r2SCAN predicts that Ga2PSb (P4/mmm, No. 123) has a DOS near EF (about ±0.2 eV) of 0.512 states/eV per atom and an average Fermi velocity of 8.293 10⁵ m/s.
PW91 gives ScNiZn2 (Fm-3m) (on the lattice of TiNiZn2) a DOS near EF (about ±0.2 eV) of 0.443 states/eV per atom, an average Fermi velocity of 5.177 10⁵ m/s and a largest atomic spin magnetic moment of 0.000 Bohr magnetons.